Crystal	Space group	Method	Remark	Mixing enthalpy with respect to Fm-3m Ba2ScTiO6 and Fm-3m Sr2ScTiO6 [meV atom⁻¹]
Ba1 O6 Sc1 Sr1 Ti1	F-43m	OFR2	doubtful: the cell and its end members may not have kept one structure	4.612